DFT results

1. LaPSe (Pnma), neutral P vacancy, 24-atom cell, from the pure elements: r2SCAN defect formation energy 1.0 eV
2. tetragonal CaAuZn2Ge (I4mm), neutral Ge on the Au site, 25 atoms per supercell, pure elements as reference: PBEsol defect formation energy 0.4 eV
3. monoclinic In3Ga3Al2Sb8 (Cm), neutral Ga monovacancy (site 1 of 3), 48 atoms per supercell, pure elements as reference: r2SCAN (remark: doubtful) defect formation energy 2.2 eV
4. monoclinic MoVPt2Se8 (P2), neutral Se monovacancy (site 2 of 4), 24 atoms per supercell, pure elements as reference: r²SCAN+rVV10 defect formation energy 1.4 eV
5. orthorhombic GeSi2 (Fmmm), neutral Si monovacancy (site 3 of 3), Si-rich limit, 60-atom supercell: r2SCAN defect formation energy 3.4 eV
6. tetragonal Hf3TiC2N2 (P4/mmm), neutral Ti on the Hf site (next to 2 C and 4 N), 32 atoms per supercell, pure elements as reference: r2SCAN defect formation energy 0.4 eV
7. triclinic MgPb6S7 (P-1), neutral Pb monovacancy (site 2 of 3), 28 atoms per supercell, pure elements as reference: rev-vdW-DF2 (remark: doubtful: it includes the strain energy of another functional's geometry) defect formation energy 2.5 eV
8. hexagonal Zr3NbC2N2 (P-6m2), neutral Zr monovacancy (next to 3 C and 3 N), 32 atoms per supercell, pure elements as reference: r²SCAN-L (remark: doubtful: it includes the strain energy of another functional's geometry) defect formation energy 5.2 eV
9. BaPt4Al6 (P-6m2), neutral Al interstitial, 33-atom cell, from the pure elements: PET-MAD-S 1.6 (machine-learned potential) defect formation energy 2.1 eV
10. monoclinic V5GaGe2 (C2/c), neutral vanadium monovacancy (6-fold site), 32 atoms per supercell, pure elements as reference: rev-vdW-DF2 (remark: doubtful: it includes the strain energy of another functional's geometry) defect formation energy 2.1 eV
11. rhombohedral Hf6ZrCN6 (R3m), neutral N monovacancy (site 6 of 6), 42 atoms per supercell, pure elements as reference: PBEsol defect formation energy 3.3 eV
12. cubic Pd3Bi2S2 (I213), neutral Pd on the Bi site, 28 atoms per supercell, pure elements as reference: r²SCAN+rVV10 (remark: doubtful: it includes the strain energy of another functional's geometry) defect formation energy 1.3 eV
13. KLiMgO2 (C2/m), neutral Mg vacancy, 30-atom cell, from the pure elements: SevenNet-l3i5 (machine-learned potential) defect formation energy 6.6 eV
14. tetragonal ThAsS (P4/nmm), neutral C interstitial defect, 24 atoms per supercell, pure elements as reference: HSE06 (remark: doubtful: it includes the strain energy of another functional's geometry) defect formation energy 2.8 eV
15. tetragonal PdCuZn2 (P4/mmm), neutral Pd monovacancy, 32 atoms per supercell, pure elements as reference: r²SCAN+rVV10 defect formation energy 1.7 eV
16. tetragonal MgScNi (P4/mmm), neutral Sc monovacancy, 24 atoms per supercell, pure elements as reference: PBEsol (remark: doubtful) defect formation energy 2.5 eV